DFT results

[r2SCAN] Sr2Au3In4Bi [P-4m2]: Sr 4d contribution to N(E_F) in states per eV per Sr atom = 0.36, Au 5d contribution to N(E_F) in states per eV per Au atom = 0.066, In 5s contribution to N(E_F) in states per eV per In atom = 0.041, In 5p contribution to N(E_F) in states per eV per In atom = 0.38, Bi 6s contribution to N(E_F) in states per eV per Bi atom = 0.023, Bi 6p contribution to N(E_F) in states per eV per Bi atom = 0.25
[r2SCAN] hexagonal HfSe [No. 194]: average QTAIM charge of Hf = 1.44 e, average QTAIM charge of Se = -1.44 e
[r2SCAN] orthorhombic AlZnCu2 [No. 25]: Cu 3d contribution to N(E_F) in states per eV per Cu atom = 0.068, Zn 3d contribution to N(E_F) in states per eV per Zn atom = 0.008, Al 3p contribution to N(E_F) in states per eV per Al atom = 0.27
[r2SCAN+U] BaMnO4 [P212121]: site-averaged Mn spin moment (incl. induced contributions) = 1 μ_B
[r2SCAN+rVV10] rhombohedral tantalum diselenide [No. 166]: calculated E_gap with SO coupling = 0.00 eV [lab value: TaSe2 (phase not stated): band gap = 0 eV (a metal, no gap)]
[r2SCAN+U] monoclinic InFe4BaO7 [No. 4]: band gap pressure coefficient = 22.8 meV/GPa, calculated volume deformation potential of the band gap a_V = -2.77 eV, calculated change in the smallest direct energy gap per unit volumetric strain = -2.79 eV, volume dependence of the magnetic moment, ∂ln m/∂ln V = 0.13, bulk modulus = 121 GPa
[r2SCAN+rVV10] monoclinic HfY2Rb2Se6 [No. 12]: hafnium electric field gradient (V_zz) = 1.68 ×10²¹ V/m², hafnium electric field gradient (EFG) asymmetry parameter = 0.89, size of the Hf NMR quadrupolar coupling C_Q = 137 MHz, frequency of the uppermost Hf NQR line = 26.8 MHz
[HSE06] Y2Ti2O7 [C2/m]: calculated minimum direct band gap = 5.74 eV, calculated E_gap with SO coupling = 5.66 eV